Simulation summary

According to HSE06 (partly with r2SCAN force constants) + T-matrix and Boltzmann transport, Ta on Ga's site in beta-Ga2O3 (space group C2/m) (octahedral Ga site, charge +2, no free-carrier scattering, 1e20 defects/cm³) (remark: the same calculation in r2SCAN missed its lab check on dopants that give free carriers; the defect's scattering is probably a little low; the longest shear waves are probably too slow) has an average inverse relaxation time for phonon-defect scattering at 1 THz (force-constant change ΔK only) of 0.82 ns⁻¹.